{"compound": "adsorbate-free W(110)", "system": "surface W atom (bonded to 10 W, and to N and Ta of the adsorbate; 0.1 Å above the adsorbate-free surface's top heavy atom) beside reacted Ta(NMe2)5 (split into C8H24N4Ta (on W) and C2H6N (on W)), surface coverage 0.88 nm⁻²", "method": "r²SCAN ΔSCF on r²SCAN+rVV10 geometries", "remark": "its lab check passed, but had no case like this; other products may be lower", "W 4f7/2 core-level binding energy relative to EF (calibrated against one experimental peak) [eV]": 31.16, "W 4f7/2 CLS relative to the substrate component [eV]": -0.23, "W 4f7/2 core-level shift excluding final-state screening, relative to the same line of the substrate [eV]": -0.12, "core-hole screening contribution to the W 4f7/2 BE shift relative to the substrate signal [eV]": -0.11}